Simulation summary

At the GGA-PBEsol level, kappa-AlCo3C (space group Pm-3m) shows a polycrystalline longitudinal elastic wave velocity vl of 7.698 km s⁻¹, a transverse wave speed cT in a polycrystalline solid of 4.205 km s⁻¹ and a θD from the mean sound velocity of 648.8 K.
At the EAM (force field) level, W2Ni (space group Fm-3m) shows a polycrystalline longitudinal elastic wave velocity vl of 4.213 km s⁻¹, a transverse wave speed cT in a polycrystalline solid of 1.699 km s⁻¹ and a θD from the mean sound velocity of 223.2 K.
According to SevenNet-0 (machine-learned potential), Sr4Te3Se (space group Pm-3m) (on the lattice of Ca4Te3Se) has a polycrystalline longitudinal elastic wave velocity vl of 4.421 km s⁻¹, a transverse wave speed cT in a polycrystalline solid of 2.146 km s⁻¹ and a θD from the mean sound velocity of 227.5 K.
At the r²SCAN level, Zr2LaBaO6 (space group Fm-3m, #225) shows a polycrystalline longitudinal elastic wave velocity vl of 6.225 km s⁻¹, a transverse wave speed cT in a polycrystalline solid of 2.999 km s⁻¹ and a θD from the mean sound velocity of 410.6 K.
At the GFN1-xTB (tight binding) level, fcc Ag shows a polycrystalline longitudinal elastic wave velocity vl of 3.850 km s⁻¹, a transverse wave speed cT in a polycrystalline solid of 1.490 km s⁻¹ and a θD from the mean sound velocity of 188.7 K. Experimentally, it has a longitudinal speed of sound of 3.7 km/s (isotropic material), a transverse speed of sound of 1600 m/s and a Debye temperature of 216 K (290 K, from elastic constants).
According to GGA-PBEsol, galena (PbS) (initially in the B1 phase) has a polycrystalline longitudinal elastic wave velocity vl of 3.678 km s⁻¹, a transverse wave speed cT in a polycrystalline solid of 2.072 km s⁻¹ and a θD from the mean sound velocity of 232.5 K. In experiments on PbS (Fm-3m), the longitudinal speed of sound is 3460 m/s (NaCl type), the transverse speed of sound is 1900 m/s, or 1.9 km/s (300 K, ultrasonic pulse-echo) and the Debye temperature is 229 K (rock salt, 300 K).
According to GGA-PBE, zinc-blende HgS has a polycrystalline longitudinal elastic wave velocity vl of 3.156 km s⁻¹, a transverse wave speed cT in a polycrystalline solid of 1.484 km s⁻¹ and a θD from the mean sound velocity of 165.7 K. Measurements on HgS (cinnabar, P3121) find a longitudinal speed of sound of 2.4 km/s and a transverse speed of sound of 1.27 km/s. Measurements on HgS (phase not stated) find a Debye temperature of 152 K (calorimetric, extrapolated to 0 K).
At the PET-OMat-S (machine-learned potential) level, NiTi2 (space group Fm-3m) shows a polycrystalline longitudinal elastic wave velocity vl of 5.024 km s⁻¹, a transverse wave speed cT in a polycrystalline solid of 1.429 km s⁻¹ and a θD from the mean sound velocity of 190.1 K.